Simulation summary

PBEsol on HSE06 geometries gives the point defect Au(Zr) in baddeleyite (zirconia) (charge 0, spin 1/2, about C1 symmetry, nucleus: Zr with 7 O at 2.08 to 2.18 Å, 2.08 Å from the atom with the most spin) (remark: this charge is never the stable one) an e²qQ/h (⁹¹Zr) of -39.6 MHz and an integrated spin magnetization in the atom's Voronoi volume of -0.016 electrons.

ωB97X-D3(BJ) gives the reaction of WClF5 with HCl to form WCl2F4 and HF in the gas phase a distance between the W and F atoms of the reacting bond in the first reactant of 1.84 Å, a first-reactant Mayer bond order for the W–F bond that undergoes reaction of 1.09, a q_Hirshfeld(W) in the first reactant of 0.91 e, a reacting H-Cl bond distance in reactant 2 of 1.28 Å and a H-Cl Mayer BO (reacting bond, reactant 2) of 0.99.

r²SCAN+rVV10 gives the reaction I* + H* → HI(g) (recombinative desorption) at the two atoms of one dimer (Ge-I and Ge-H) on otherwise Cl-covered Si(001)-2×1 (2.36 nm² cell) a zero-point correction to the activation barrier of -0.07 eV and a zero-point correction to ΔE_rxn to the separated products of -0.09 eV.

harmonic transition-state theory on rev-vdW-DF2 gives the reaction ScI3* → ScI2* + I* on Al/Sc-terminated Al3Sc(111) precovered with 16.4 Al per nm² (1.16 nm² cell) (remark: this method missed its lab check on clean surfaces' barriers; the barrier may be too high, as the path starts above the reactants' lowest state; the saddle has no imaginary mode on a rigid slab; the surface itself rearranges; the saddle is mainly another motion than the bond's breaking; may be too fast, as any rise to the separated fragments isn't counted) a log10 of the probability of reaction per surface impingement from the gas at 300 °C of 0.0.

r²SCAN on HSE06 geometries predicts that the S(Si)–Sn(Si) complex in silicon (charge +1, spin 1/2, about C3v symmetry, nucleus: Si with 4 Si at 2.35 to 2.37 Å, 3.76 Å from the atom with the most spin, mean of 6 alike) (remark: probably depends on the cell's size; the isotropic part lacks core polarization) has a ²⁹Si Fermi contact term of -14.7 MHz and an anisotropic ²⁹Si hyperfine constant b (A∥ = a + 2b) of -0.89 MHz.

PBEsol on HSE06 geometries gives the Sc(Al)–Y(Al) complex in aluminum nitride (charge -1, spin 1/2, about C1 symmetry, nucleus: Al with 4 N at 1.85 to 1.90 Å, 3.16 Å from the atom with the most spin) a ²⁷Al nuclear quadrupole coupling constant (NQCC) of -2.62 MHz and an integrated spin magnetization in the atom's Voronoi volume of 0.007 electrons.

r²SCAN+rVV10 on r²SCAN geometries gives an Ga-atom interstitial in amorphous SiCN:H film material with hydrogen concentration of 21 at.% (q = 0, ensemble mean over amorphous models, lowest-energy site in each) (remark: not checked against measurements; the glass is a bond-switching model; the guest binds to a flaw of the glass in some cells; the glass settled further in some cells) a solution energy relative to bulk Ga of 0.78 eV and a solution energy relative to an isolated Ga atom of -2.25 eV.

PBEsol on HSE06 geometries predicts that interstitial Mn in diamond-cubic Ge in Fd-3m (at the measured lattice, charge +2, spin 5/2, about Td symmetry) has a spin population summed over all Ge atoms of 1.19 electrons and a spin population summed over all Mn atoms of 3.81 electrons.

HISS predicts that a silicon vacancy close to the Si(001)/Si3N4 interface (9.3 Å on the Si side of interface 1, site bonded to 4 Si atoms) (remark: one site in one model; a nearby site is lower; a lower state of another sort isn't counted; the defect moves or rebonds away from this site; the same calculation in HSE06 missed its lab check) has a U_eff = E(q+1) + E(q−1) − 2E(q) at q = 0 of 0.14 eV.

r²SCAN with HSE06 band edges gives the point defect P(F) in rhombohedral yttrium oxyfluoride in #166 (Δμi = 0 for all elements, relative to the elemental phases) (remark: an unsure finite-size correction; not checked against measurements) a ground-state defect charge for EF − EV = Eg/2 of 4 e.

rev-vdW-DF2 predicts that an ordered monolayer of the carboxylic acid C8H8O2 (R-COOH → RCOO* + H*, R = benzyl, H* on a surface anion) on bare anatase TiO2(101) slab (surface density 5.17 molecules per nm², 2 in each cell) has an average number of molecule–surface bonds of 1 per molecule and an average distance from the adsorbate's O to the surface Ti atoms it is bonded to of 1.94 Å.

optB88-vdW//rev-vdW-DF2 predicts that the reaction Ru(acac)2(CO)2* → Ru(acac)(CO)2* + acac* on Al-terminated RuAl(100) precovered with 4.3 C2H5 per nm² (1.61 nm² cell, acac: acetylacetonate) (remark: the same calculation in rev-vdW-DF2 missed its lab check on clean surfaces' barriers; only an estimate, as no saddle converged) has an energy barrier for the surface reaction from the adsorbed initial state of 0.57 eV.